DFT results

HSE06 run on ZrTa2Mo (space group No. 123) finished: B_0 = 164 GPa